Simulation summary

Formula & Space group & Case & Theory & Relative coherence contribution to the lattice thermal conductivity at 300 K (BTE, r2SCAN, one element's mass changed) [%] & Four-phonon scattering fraction for heat-carrying modes at 300 K from the Boltzmann transport equation with r2SCAN and an altered atomic mass for one element [%] & Mean free path Λ$_{50}$ at which the normalized cumulative κ$_{lat}$ reaches 0.5 (r²SCAN BTE, one element's mass modified, T = 300 K) [nm] & Lattice thermal conductivity along the a axis at 300 K from the Boltzmann transport equation in r2SCAN with the atomic mass of one element changed [W/mK] & b-direction κ$_{ph}$ at 300 K from the Peierls–Boltzmann equation at the r²SCAN level, with one element assigned a different atomic mass [W/mK] & r²SCAN Boltzmann transport lattice thermal conductivity κ$_{lat}$ along c at 300 K with an artificial mass for one element [W/mK] \\
\hline
AgAlSnSe$_{4}$ & I$\bar{4}$, tetragonal & temperature: 300, mass of: Ag, mass: 10.0 & Boltzmann equation in r²SCAN+rVV10, with Ag's mass set to 10 & 1.95 & 14.9 & 64.8 & 3.12 & 3.12 & 4.14 \\